First-principles data

DFT (r²SCAN) gives MgMo2O4 [Fd-3m] (start: r²SCAN) a band gap of the r2SCAN run from which G0W0 starts of 1.49 eV.
G₀W₀@r²SCAN gives A15 Nb3Pt [Pm-3n] a lifetime of electrons at 2 eV by G0W0 of 5.0 fs, an inelastic mean free path of electrons at 2 eV by G0W0 of 2.0 nm, an inelastic mean free path of electrons at 5 eV by G0W0 of 0.6 nm, a lifetime of holes at 2 eV by G0W0 of 5.4 fs and an inelastic mean free path of holes at 2 eV by G0W0 of 1.36 nm.
the Bethe-Salpeter equation for an X-ray absorption spectrum (on r²SCAN's bands) predicts that orthorhombic ordered TlSe0.5S0.5 [Fmmm, No. 69] has a cross-section at the first peak of the S K edge by the Bethe-Salpeter equation of 0.30 Mb.
perturbation theory (r²SCAN) gives petzite Ag3AuTe2 an electronic permittivity, as AMSET was given it of 16.8.
G₀W₀@r²SCAN gives Sc3BO6 [Pnma] a computed excess of the least direct gap over the band gap by G0W0, before the exciton of 0.20 eV.
DFT-HSE06 gives cubic Ba2HfSnO6 [Fm-3m, No. 225] (temperature: 300) a lattice thermal conductivity along c at 300 K by the Boltzmann equation in HSE06 of 8.34 W/(m K).
DFT-r2SCAN predicts that the (130) surface of Ag6ZnIn2 [Cmcm] has a surface energy of 0.8 J/m².
DFT-r2SCAN predicts that tetragonal Nb2VRu5B2 [P4/mbm, No. 127] has a volume of 13 Å³ per atom.
r²SCAN+rVV10 gives a (11-20)-oriented hexagonal Hf5Sn3 surface [P63/mcm, No. 193] a surface energy of 1.9 J/m².
DD-RSH-CAM with spin-orbit coupling predicts that Cu3TaTe4 [P-43m] has a computed band gap of 1.8 eV.
DFT-r2SCAN gives Pb3(BO3)2 [P-1] a volume of 15 Å³ per atom.
Boltzmann equation in r²SCAN+U gives triclinic Cr5(PO4)4 [P-1, No. 2] a share of the lattice thermal conductivity that is tunnelling between modes at 300 K by the Boltzmann equation in r2SCAN+U of 13.01 % and a mean width of the phonons, as a share of their frequency, at 300 K by the Boltzmann equation in r2SCAN+U of 2.01 %.
DFT-r2SCAN gives orthorhombic PaMg2Rh3 [Cmmm, No. 65] a volume of 17 Å³ per atom.
DFT-HSE06 gives tetragonal CdIn2GeAs4 [I-42m, No. 121] a computed least direct gap of 0.47 eV and a computed band gap with spin-orbit coupling of 0.38 eV.
DFT-r2SCAN predicts that tetragonal Sc4AsS4 [I4/m, No. 87] has a volume of 20 Å³ per atom.
DFT-r2SCAN predicts that NaRa3Ti5Ta3O21 [Cmc21] has a net moment of 0.0 μB per atom.